Crystal  Space group  System  lab value  Functional  Remark  Result
monoclinic MnSb2S4  C2/m  -  MnSb2S4 (Pnma): density = 4.512 g/cm³ (single crystal, 295 K, X-ray density, single-crystal X-ray diffraction)  r2SCAN+rVV10  -  density 4.31 g/cm³; energy above competing phases 2 meV/atom; cohesive energy 3.59 eV/atom
Co1 Fe6 Mn1(0001) surface  R-3m  -  -  r2SCAN  -  surface energy 2.64 J/m²
Hf2 La1 N3  P6_3/mmc  -  -  r2SCAN  -  density 10.94 g/cm³; energy above competing phases 92 meV/atom; cohesive energy 6.92 eV/atom; states at Fermi level 0.19 per eV per atom
O48 Sn15 Te1 Ti8  Cmm2  -  -  HSE06  -  calculated band gap with spin-orbit coupling 2.38 eV; density 6.12 g/cm³; energy above competing phases 52 meV/atom
Cu6 K1 O8  Pmmm  -  -  r2SCAN  -  density 4.67 g/cm³; energy above competing phases 13 meV/atom; cohesive energy 3.94 eV/atom; states at Fermi level 0.23 per eV per atom
As4 Be1 Ga2 Si1  I-4  -  -  r2SCAN  -  formation energy -0.37 eV per atom
Ni1 Sn2  Cmce  -  -  r2SCAN  -  density 8.42 g/cm³; energy above competing phases 48 meV/atom; cohesive energy 3.82 eV/atom; states at Fermi level 0.39 per eV per atom
ordered Cs0.5Rb0.5ScO2  P4mm  -  -  r2SCAN+rVV10  -  bulk modulus 61 GPa
Ba2 Ga1 O6 Ta1  Fm-3m  -  -  HSE06  -  magnetic moment 0.00 μB per atom
Au2 In1 O4 Sc1(10-17) surface  R-3m  -  -  r2SCAN+rVV10  -  surface energy 1.18 J/m²
Ba1 Ge1 N2 O3 Y2  Fmmm  -  -  PBE0  -  volume 13.7 Å³ per atom
Ba1 Mn1 O7 P2  P-1  -  -  r2SCAN+U  -  volume 13.3 Å³ per atom
CaF2-type NiSi2(110) surface  -  -  -  RPBE  -  adsorption energy of O by RPBE -1.03 eV; adsorption energy of CO by RPBE -0.93 eV; adsorption energy of O less that of CO by RPBE -0.10 eV
ThTe4  I422  (301) surface  -  r2SCAN+rVV10  perhaps lowered by a distortion  surface energy 0.45 J/m²
L12 Pt3Ga(111) surface  -  -  -  RPBE  -  adsorption energy of O by RPBE 1.38 eV; adsorption energy of CO by RPBE -1.56 eV; adsorption energy of O less that of CO by RPBE 2.95 eV
Co1 Ni3 O6  P-1  -  -  r2SCAN  -  density 6.22 g/cm³; cohesive energy 4.71 eV/atom; states at Fermi level 0.32 per eV per atom
Ba2 O1 Te1  P4/nmm  -  -  r2SCAN  -  magnetic moment 0.00 μB per atom
B1 K1 O5 Te1(110) surface  Pna2_1  -  -  r2SCAN  -  ionization energy 5.17 eV
Hf4TiC5  I4/m  -  -  r2SCAN  -  volume 12.1 Å³ per atom
Mg4NiRh6As6  Im-3m  -  -  r2SCAN  -  shear modulus 61 GPa; Young's modulus 158 GPa
Na1 Sc1 Se2  R-3m  v_Se^{×}, Se-rich  -  r2SCAN  -  formation energy 4.56 eV
Ag1 Ca1 O4 Rb1 Sn1  P2_1/m  -  -  r2SCAN  -  magnetic moment 0.00 μB per atom
Cu2 Li1 Nb1 S4  P3_1  Zr_Nb  -  the study of a defect (r2SCAN, along one configuration coordinate)  -  room-temperature width of the acceptor's emission band 0.12 eV
Br1 Cl1 Ge1 S1  Pna2_1  -  -  r2SCAN  -  volume 31.4 Å³ per atom